Computed values

Formula	Symmetry	Method	Result	measured
BiLuO$_3$	R3c	r2SCAN	theoretical density 9.40 g/cc; energy above the convex hull of competing phases 42 meV/atom; cohesive energy E$_c$ 5.52 eV atom⁻¹	-
W$_7$Nb	P4/mmm	r2SCAN	theoretical density 17.80 g/cc; energy above the convex hull of competing phases 1 meV/atom; cohesive energy E$_c$ 7.82 eV atom⁻¹; DOS at the Fermi level 0.32 per eV per atom	-
Cu$_8$SiS$_6$	Pmn2$_1$	r2SCAN	theoretical density 5.24 g/cc; energy above the convex hull of competing phases 48 meV/atom; cohesive energy E$_c$ 3.90 eV atom⁻¹	density 5.2 g/cm³ (theoretical density from X-ray cell)
AlMg$_2$AgTe$_4$	I$\bar{4}$	r2SCAN	theoretical density 4.46 g/cc; energy above the convex hull of competing phases 12 meV/atom; cohesive energy E$_c$ 3.11 eV atom⁻¹	-
MgB	R$\bar{3}$m	r2SCAN	theoretical density 2.32 g/cc; energy above the convex hull of competing phases 10 meV/atom; cohesive energy E$_c$ 4.07 eV atom⁻¹; DOS at the Fermi level 0.22 per eV per atom	-
BaZrB$_2$O$_6$	R$\bar{3}$c	r²SCAN+rVV10	theoretical density 4.43 g/cc; energy above the convex hull of competing phases -10 meV/atom; cohesive energy E$_c$ 7.01 eV atom⁻¹	-
AlAcO$_3$	Pm$\bar{3}$m	r2SCAN	theoretical density 8.71 g/cc; energy above the convex hull of competing phases -111 meV/atom; cohesive energy E$_c$ 6.72 eV atom⁻¹	-
zinc-blende ZnSe	F-43m	r²SCAN+rVV10	theoretical density 5.34 g/cc; energy above the convex hull of competing phases -494 meV/atom; cohesive energy E$_c$ 3.02 eV atom⁻¹	density 5.263 g/cm³, cohesive energy 119.2 kcal/mol (atomization energy per formula unit)
Sr3Ge2O7	I4/mmm	r2SCAN	theoretical density 5.93 g/cc; energy above the convex hull of competing phases 76 meV/atom; cohesive energy E$_c$ 5.33 eV atom⁻¹	-
Y2Pt3Ga5	Cmc21	r2SCAN	theoretical density 10.29 g/cc; energy above the convex hull of competing phases 3 meV/atom; cohesive energy E$_c$ 4.92 eV atom⁻¹; DOS at the Fermi level 0.40 per eV per atom	-
B20 CoSi	P2$_1$3	r2SCAN	theoretical density 6.86 g/cc; energy above the convex hull of competing phases -104 meV/atom; cohesive energy E$_c$ 5.18 eV atom⁻¹; DOS at the Fermi level 0.14 per eV per atom	density 6.58 g/cm³
MnMgGe$_2$O$_6$	C2/c	r²SCAN+U	theoretical density 4.67 g/cc; energy above the convex hull of competing phases 16 meV/atom	-
Fe8Ga	I4/mmm	OFR2	theoretical density 8.41 g/cc; DOS at the Fermi level 0.89 per eV per atom	-
IrAgK$_2$Br$_6$	P$\bar{3}$m1	r²SCAN+rVV10	theoretical density 4.63 g/cc; energy above the convex hull of competing phases 37 meV/atom; cohesive energy E$_c$ 3.15 eV atom⁻¹	-
Al$_3$CoLu$_2$	P6$_3$/mmc	r2SCAN	theoretical density 7.63 g/cc; energy above the convex hull of competing phases -11 meV/atom; cohesive energy E$_c$ 4.52 eV atom⁻¹; DOS at the Fermi level 0.42 per eV per atom	-
TaAgK$_2$S$_4$	Fddd	r²SCAN+rVV10	theoretical density 3.81 g/cc; energy above the convex hull of competing phases -4 meV/atom; cohesive energy E$_c$ 4.39 eV atom⁻¹	-
Nb$_5$Sb$_4$	I4/m	PBEsol	theoretical density 8.48 g/cc; energy above the convex hull of competing phases -13 meV/atom; DOS at the Fermi level 0.47 per eV per atom	density 8.17 g/cm³
ZnNa$_4$TeO$_6$	C2	r2SCAN	theoretical density 4.60 g/cc; energy above the convex hull of competing phases -10 meV/atom; cohesive energy E$_c$ 3.79 eV atom⁻¹	-
CrO$_5$P	P4/n	r²SCAN+U+rVV10	theoretical density 3.55 g/cc; energy above the convex hull of competing phases 37 meV/atom	-
ordered PbZr$_{0.4}$Ti$_{0.6}$O$_3$	Pmm2	r2SCAN	theoretical density 7.76 g/cc; cohesive energy E$_c$ 5.88 eV atom⁻¹	-
Nb$_3$CaO$_6$	Immm	r²SCAN+rVV10	theoretical density 5.70 g/cc; energy above the convex hull of competing phases 9 meV/atom; cohesive energy E$_c$ 6.89 eV atom⁻¹	-
zircon-type ScPO4	I41/amd	r²SCAN+rVV10	theoretical density 3.72 g/cc; energy above the convex hull of competing phases -175 meV/atom; cohesive energy E$_c$ 6.42 eV atom⁻¹	density 3.71 g/cm³ (pretulite, calculated from X-ray cell)
TiSe$_2$O$_6$	P2$_1$/c	r2SCAN	theoretical density 3.95 g/cc; energy above the convex hull of competing phases -55 meV/atom; cohesive energy E$_c$ 4.59 eV atom⁻¹	-
CuTi$_2$O$_{10}$P$_2$	P2$_1$/c	r²SCAN+U	theoretical density 3.59 g/cc; energy above the convex hull of competing phases -2 meV/atom	density 3.729 g/cm³ (α, powder, calculated from X-ray cell, X-ray diffraction)
InTe$_2$	Cmcm	r²SCAN+rVV10	theoretical density 6.65 g/cc; energy above the convex hull of competing phases 67 meV/atom; cohesive energy E$_c$ 2.84 eV atom⁻¹; DOS at the Fermi level 0.25 per eV per atom	-
Mn2Pd5Zn	Pbam	r2SCAN	theoretical density 10.03 g/cc; energy above the convex hull of competing phases -11 meV/atom; cohesive energy E$_c$ 4.05 eV atom⁻¹; DOS at the Fermi level 0.24 per eV per atom	-
In$_3$Ir$_2$Y$_3$	P$\bar{6}$2m	r2SCAN	theoretical density 9.03 g/cc; energy above the convex hull of competing phases 47 meV/atom; cohesive energy E$_c$ 4.96 eV atom⁻¹; DOS at the Fermi level 0.54 per eV per atom	-
half-Heusler SnNiHf	F$\bar{4}$3m	r2SCAN	theoretical density 10.57 g/cc; energy above the convex hull of competing phases -197 meV/atom; cohesive energy E$_c$ 5.45 eV atom⁻¹	density 10.5 g/cm³ (AgAsMg type, powder, X-ray density)
chalcopyrite CdSnAs2	I-42d	r²SCAN+rVV10	theoretical density 5.65 g/cc; energy above the convex hull of competing phases -52 meV/atom; cohesive energy E$_c$ 2.91 eV atom⁻¹; DOS at the Fermi level 0.00 per eV per atom	density 5.72 g/cm³ (chalcopyrite)
Cu$_2$BaO$_4$	I4$_1$/a	r²SCAN+U	theoretical density 5.85 g/cc; energy above the convex hull of competing phases 47 meV/atom	-
K$_3$TaO$_8$	I$\bar{4}$2m	r2SCAN	theoretical density 3.93 g/cc; energy above the convex hull of competing phases 123 meV/atom; cohesive energy E$_c$ 4.34 eV atom⁻¹	-
BaLaO	P4/nmm	r2SCAN	theoretical density 4.14 g/cc; cohesive energy E$_c$ 4.96 eV atom⁻¹; DOS at the Fermi level 0.68 per eV per atom	-